First-principles data

- Cd2AsI (I-42d): PET-OMAD-S (machine-learned potential) c44 14.65 GPa, Hill-averaged Poisson ratio 0.353, v_L (polycrystal) 2.941 km s⁻¹, polycrystalline transverse sound velocity 1.402 km s⁻¹, θ_D from elastic constants 146.3 K
- Ti2Pb (P63/mmc): DFT (PBEsol) c44 44.12 GPa, Hill-averaged Poisson ratio 0.303, v_L (polycrystal) 4.529 km s⁻¹, polycrystalline transverse sound velocity 2.408 km s⁻¹, θ_D from elastic constants 302.8 K
- NaSr2O6I (R-3): SevenNet-l3i5+D3(BJ) (machine-learned potential) (remark: doubtful: the cell is unstable against strain in DFT) c44 23.92 GPa, Hill-averaged Poisson ratio 0.351, v_L (polycrystal) 4.713 km s⁻¹, polycrystalline transverse sound velocity 2.259 km s⁻¹, θ_D from elastic constants 316.2 K
- Nb2W3 (R-3m): PET-OMAD-S (machine-learned potential) c44 82.81 GPa, Hill-averaged Poisson ratio 0.346, v_L (polycrystal) 4.762 km s⁻¹, polycrystalline transverse sound velocity 2.308 km s⁻¹, θ_D from elastic constants 304.3 K